DFT results

According to LAK on r2SCAN geometries, a Zn atom (bonded to 4 O; 3.87 Å from the defect) at an O vacancy with two H 4.3 Å away (charge 0; as two H on metals; the missing O was bonded to 4 In; the metals nearest to the vacant site are In at 2.2 Å, In at 2.7 Å, In at 2.7 Å, In at 2.9 Å and Zn at 3.0 Å) in amorphous indium zinc oxide with an atomic In:Zn ratio of 1:2 (remark: such values missed their lab check; a learned potential made the glass; includes a lasting rearrangement of the glass) has a ⁶⁷Zn C_Q of 22.1 MHz. According to DFT (r2SCAN), a Zn atom (bonded to 3 O; to 4 O without the defect; 1.93 Å from the defect) at an O vacancy holding one H (charge -1; as H on metal; the missing O was bonded to 1 Ga and 3 Zn; nearest metals Zn at 1.7 Å, Ga at 1.9 Å, Zn at 1.9 Å, Zn at 2.0 Å and Zn at 3.5 Å) in amorphous Ga-Zn oxide (Ga:Zn = 1:2) (remark: such values missed their lab check; a learned potential made the glass; it may ionize in a larger cell; metals trap two of the electrons, and in HSE06 such forms are almost never as stable as charge +1; the sign means little, as η is near 1) has a ⁶⁷Zn C_Q of -15.5 MHz and an electric-field-gradient (EFG) asymmetry η of 0.93. According to LAK on r2SCAN geometries, a Zn atom (bonded to 3 O and 1 H; to 4 O without the defect; 1.67 Å from the defect) at an O vacancy holding two H (charge 0; as two H on metals; the missing O was bonded to 4 Zn; nearest metals Zn at 1.8 Å, Zn at 2.1 Å, Zn at 2.4 Å, Zn at 2.8 Å and Ga at 3.4 Å) in amorphous In-Ga-Zn oxide (In:Ga:Zn = 1:3:6) (remark: such values missed their lab check; a learned potential made the glass) has a ⁶⁷Zn C_Q of -10.2 MHz. According to HSE06 on r2SCAN geometries, a Zn atom (bonded to 4 O at 1.94 to 2.03 Å) in amorphous indium zinc oxide with an atomic In:Zn ratio of 1:5 (defect-free, quenched sample 5) (remark: such values missed their lab check; a learned potential made the glass) has a ⁶⁷Zn C_Q of 10.8 MHz. At the HSE06 on r2SCAN geometries level, a Zn atom (bonded to 4 O; to 5 O without the defect; 2.92 Å from the defect) at an O vacancy (charge +2; the missing O was bonded to 3 In and 1 Zn; nearest metals In at 2.2 Å, In at 2.4 Å, In at 2.4 Å, Zn at 2.9 Å and Ga at 3.5 Å) in amorphous mixed oxide of indium, gallium and zinc in the atomic proportions 2:1:1 (remark: such values missed their lab check; a learned potential made the glass; includes a lasting rearrangement of the glass) shows a ⁶⁷Zn C_Q of 12.6 MHz. At the HSE06 on r2SCAN geometries level, a Zn atom (bonded to 4 O; 3.20 Å from the defect) at interstitial H (charge +1; as a hydroxyl; nearest metals Ga at 2.5 Å, In at 2.6 Å, In at 2.6 Å, In at 2.8 Å and Zn at 3.2 Å) in amorphous mixed oxide of indium, gallium and zinc in the atomic proportions 2:3:1 (remark: such values missed their lab check; a learned potential made the glass; includes a lasting rearrangement of the glass; the sign means little, as η is near 1) shows a ⁶⁷Zn C_Q of 25.7 MHz. At the HSE06 on r2SCAN geometries level, a Zn atom (neighbours O at 1.90, 2.01 and 2.05 Å; H at 1.62 Å; nearest metal Zn at 2.97 Å; 1.62 Å from the defect) at an O vacancy holding one H (charge -1; as H on metal; the missing O was bonded to 2 In and 1 Zn; nearest metals Zn at 1.9 Å, In at 2.1 Å, In at 2.2 Å, Zn at 2.6 Å and Zn at 2.9 Å) in amorphous indium zinc oxide with an atomic In:Zn ratio of 1:3 (remark: such values missed their lab check; a learned potential made the glass; it may ionize in a larger cell; metals trap two of the electrons, and in HSE06 such forms are almost never as stable as charge +1) shows a ⁶⁷Zn C_Q of -25.1 MHz and an electric-field-gradient (EFG) asymmetry η of 0.15. According to LAK on r2SCAN geometries, a Zn atom (bonded to 4 O; 3.60 Å from the defect) at an O vacancy holding one H (charge +1; as H on metal; the missing O was bonded to 2 Ga and 1 Zn; nearest metals Zn at 1.9 Å, Ga at 2.0 Å, Ga at 3.1 Å, Zn at 3.3 Å and Zn at 3.5 Å) in amorphous gallium zinc oxide with an atomic Ga:Zn ratio of 1:1 (remark: such values missed their lab check; a learned potential made the glass) has a ⁶⁷Zn C_Q of 25.8 MHz. At the DFT (r2SCAN) level, a Zn atom (bonded to 4 O; 3.62 Å from the defect) at interstitial H (charge -1; as a hydroxyl; nearest metals Zn at 2.3 Å, Zn at 2.3 Å, Ga at 2.4 Å, Zn at 2.4 Å and Zn at 2.6 Å) in amorphous gallium zinc oxide with an atomic Ga:Zn ratio of 1:5 (remark: such values missed their lab check; a learned potential made the glass; it may ionize in a larger cell; metals trap two of the electrons, and in HSE06 such forms are almost never as stable as charge +1) shows a ⁶⁷Zn C_Q of 23.1 MHz and an electric-field-gradient (EFG) asymmetry η of 0.83. At the DFT (r2SCAN) level, a Zn atom (bonded to 4 O and 1 H; to 4 O without the defect; 1.74 Å from the defect) at interstitial H (charge -1; as H on metal; nearest metals Ga at 1.7 Å, Zn at 1.7 Å, Ga at 3.0 Å, Ga at 3.1 Å and Ga at 3.2 Å) in amorphous gallium zinc oxide with an atomic Ga:Zn ratio of 5:1 (remark: such values missed their lab check; a learned potential made the glass; usually not the lowest form at this charge; includes a lasting rearrangement of the glass) shows a ⁶⁷Zn C_Q of -16.8 MHz and an electric-field-gradient (EFG) asymmetry η of 0.52. According to HSE06 on r2SCAN geometries, a Zn atom (bonded to 4 O at 1.90 to 2.08 Å) in amorphous mixed oxide of indium, gallium and zinc in the atomic proportions 5:1:6 (defect-free, quenched sample 7) (remark: such values missed their lab check; a learned potential made the glass) has a ⁶⁷Zn C_Q of -24.9 MHz. At the LAK on r2SCAN geometries level, a Zn atom (bonded to 4 O; to 5 O without the defect; 2.85 Å from the defect) at an O vacancy holding two H (charge 0; as two H on metals; the missing O was bonded to 2 In and 2 Zn; nearest metals In at 2.2 Å, In at 2.2 Å, Zn at 2.4 Å, Zn at 3.1 Å and Zn at 3.1 Å) in amorphous mixed oxide of indium, gallium and zinc in the atomic proportions 2:1:3 (remark: such values missed their lab check; a learned potential made the glass) shows a ⁶⁷Zn C_Q of -17.3 MHz.